{"compound": "Cu8Ga7AsO16", "space_group": "C2/m", "method": "r2SCANh", "enthalpy of formation [eV per atom]": -1.41}
{"compound": "perovskite neodymium manganite", "method": "r2SCAN+U", "enthalpy of formation [eV per atom]": -2.97}
{"compound": "AlY₂H₂", "space_group": "I4/mmm", "method": "r2SCAN meta-GGA", "enthalpy of formation [eV per atom]": -0.67}
{"compound": "Y2RhGa8", "space_group": "P4/mmm", "method": "r2SCAN meta-GGA", "enthalpy of formation [eV per atom]": -0.59}